Computed values

crystal, space group, case, method, average electron effective mass [m₀]
Pb2SnTiO6, Fm-3m, -0.75% biaxial strain in the (001) plane, r2SCAN+SOC, 0.30